DFT results

r²SCAN+rVV10 predicts that the (101) facet of orthorhombic InSn2Bi (Pmmn) has a work function of 3.99 eV.